DFT results

NbTi₅ (space group Amm2) ([001] axis strained uniaxially by -2%) was studied in DFT-r2SCAN, where its mean atomic volume equals 17.3 Å³ per atom.
Within PET-OMat-S (machine-learned potential), SrCaAu2In8 (space group Pmm2) is found to have a shear modulus (VRH average) of 5.76 GPa, a Hill Young's modulus EH of 16.45 GPa, an isotropic Poisson ratio (VRH) of 0.428, a longitudinal acoustic velocity (polycrystalline average) of 2.473 km s⁻¹, an isotropic aggregate VS of 0.878 km s⁻¹ and a θD from the mean sound velocity of 99.40 K.
Co₅MoNb₆ (space group Immm) was studied in DFT-r2SCAN, where its mean atomic volume equals 15.0 Å³ per atom.
AlGaPSb (space group P3m1) was studied in DFT-r2SCAN, where its ΔHf equals -0.30 eV per atom.
CrPt (space group Pmma) (under biaxial strain of -2% in the (001) plane) was studied in BEEF-vdW, where its average DOS within approximately ±0.4 eV of the Fermi level equals 1.022 states/eV per atom and its largest local magnetic moment (spin contribution) equals 2.210 Bohr magnetons. Experiment gives unstrained CrPt (CuAu (L1_0) type, P4/mmm) an ordered moment of 2.24 μB (for Cr, 298 K, neutron diffraction).
HgZnSSe (space group P3m1) was studied in PET-OMat-S (machine-learned potential), where its mean atomic volume equals 25.3 Å³ per atom.
Within SCAN, AlRh₂W (space group P4/mmm) (under biaxial strain of +2% in the (100) plane) is found to have a computed energy band gap of 0.00 eV.
NTe (space group Cmcm) (relaxed from Cmcm) was studied in DFT (LDA), where its mean atomic volume equals 18.0 Å³ per atom.
Co₃CuNi₄ (space group Cm) (under biaxial strain of +1.5% in the (001) plane) was studied in DFT-HSE06 (remark: doubtful: the cells may be in different spin or electronic states, so their differences needn't come from the stated change), where its average DOS within approximately ±0.2 eV of the Fermi level equals 0.251 states/eV per atom, its spin polarisation near the Fermi level equals -17.92 % and its largest local magnetic moment (spin contribution) equals 2.205 Bohr magnetons.
Co₂NiSi₂ (space group Pmma) was studied in PET-OMat-S (machine-learned potential), where its mean atomic volume equals 11.6 Å³ per atom.
Within DFT-PBEsol, In₅Sn₃ (space group P4/mmm) (remark: without LO-TO splitting) is found to have an ω_max(Γ) of 113 cm-1.
Within DFT-r2SCAN, CdCuTiSe4 (space group I-4) is found to have an average DOS within approximately ±0.2 eV of the Fermi level of 0.737 states/eV per atom.
Within DFT-r2SCAN, Fe₅Ta₄Zr (space group P4/mmm) (under 6 GPa) is found to have a compression modulus of 217 GPa.
Within DFT (LDA), BiCuSn (space group R3̄m) (under 1.5 GPa) is found to have a computed energy band gap of 0.00 eV.
Within vdW-DF, Co₈HfMg₃ (space group P3m1) (remark: doubtful: it includes the strain energy of another functional's geometry) is found to have a ΔHf of -0.12 eV per atom.
gamma-Ni ([111] axis strained uniaxially by +1.5%) was studied in vdW-DF-cx, where its net magnetic moment μ equals 0.62 μB/atom. As measured, unstrained Ni (fcc, Fm-3m) has a saturation moment per atom of 0.604 μB (0 K).
GaHgMn₂ (space group P4/mmm) (at the lattice parameters of Mn₂ZnGa) was studied in MS-B86bl, where its net magnetic moment μ equals 1.32 μB/atom.
ordered Pd₄Se₀.₅S₀.₅ (space group P4̄) (uniaxial ε_[100] = +1.6%, ε⊥ = 0) was studied in SevenNet-l3i5 (machine-learned potential), where its elastic strain energy equals 2.334 meV per atom and its applied uniaxial stress (σ > 0 for tension) equals 2.886 GPa.
Within DFT-PBEsol, Li₂Na₂O₂S₂Zr (space group C2/m) is found to have a me* of 1.43 m_0.
VMo5ZrN7 (space group R3m) was studied in DFT-PBEsol, where its net magnetic moment μ equals 0.02 μB/atom.
Within DFT (LDA), Mg3CuN (space group Pm-3m) is found to have a ΔHf of -0.38 eV per atom.
Ni7Co (space group R-3m) (on the lattice of Mn7Co) was studied in HISS (remark: doubtful: the cell isn't fully relaxed), where its computed energy band gap equals 0.00 eV.
AlC₂Mo₃ MAX phase was studied in vdW-DF2 (remark: doubtful: it includes the strain energy of another functional's geometry), where its ΔHf equals 0.01 eV per atom.
Within DFT-r2SCAN, ordered Ti₅Ta₀.₅Nb₀.₅ (space group C2/m) (under biaxial strain of +3.6% in the (001) plane) is found to have a computed energy band gap of 0.00 eV.